Ti3Co2Cu2Al (Pmm2); EAM (force field) (remark: without LO-TO splitting); highest optical phonon frequency at Γ: 299 1/cm
PuNaCO5 (P6_3/mmc); PBE0; net spin moment: 0.38 μB per atom
PbBrCl (Cmmm); r2SCAN meta-GGA; theoretical electronic band gap: 3.07 eV
MoGd2O2 (I4/mmm), +2% [001] uniaxial strain, lateral dimensions fixed; DFT (PBEsol); nearest-neighbor distance averaged over all atoms: 2.491 Å; minimum distance from O to its nearest neighbors: 2.253 Å; distance from oxygen to the furthest atom in its first coordination sphere: 2.253 Å
Cu2AgTi (Pmm2); SevenNet-0 (machine-learned potential) (remark: without LO-TO splitting); highest optical phonon frequency at Γ: 238 1/cm
ScTaS4 (P2/m), +2.4% biaxial strain in the (100) plane; HSE06+D3; distance from tantalum to the furthest atom in its first coordination sphere: 2.481 Å; relative change in the (100) interplanar spacing: -0.875 %
AuRhBa4 (C2/m); HSE06 hybrid DFT; mean atomic volume: 47.2 Å3/atom
NiPt2Ti3Si3 (P3m1); TASK; me*: 1.88 m_e
Hg2Cd5Te7 (R3m), under biaxial strain of -1.5% in the (0001) plane; r2SCAN meta-GGA; E(ε) − E(0): 3.946 meV/atom; mean in-plane stress σ∥ (positive = tensile): -1.119 GPa
AlIn3NAs3 (P3m1); DFT-LDA; theoretical electronic band gap: 0.00 eV
Au3PS4 (P-43m); PET-OMAD-S (machine-learned potential); bulk elastic modulus: 81 GPa
TlMoO4 (Cmmm); BEEF-vdW; electronic density of states near the Fermi level (within about 0.2 eV): 0.173 states/eV per atom; spin polarization near the Fermi level: 48.73 %; maximum spin magnetic moment on a single atom: 0.759 Bohr magnetons
CsRb2I3Br6 (C2/m); r2SCAN meta-GGA; theoretical smallest valence-to-conduction band gap at the same k-point: 2.114 eV
ZnSiP2 (Pna2_1), -0.75% strain applied along the [100] axis; HSE06 hybrid DFT; theoretical electronic band gap: 2.17 eV; vs experimental value: unstrained ZnSiP2 (I-42d): band gap = 2.2 eV (approximate value)
PdRb2H6 (Fm-3m); DFT-LDA; theoretical smallest valence-to-conduction band gap at the same k-point: 3.167 eV
Ba3ScRu2O9 (P-3m1); MACE-MPA-0 (machine-learned potential) (remark: without LO-TO splitting); highest optical phonon frequency at Γ: 702 1/cm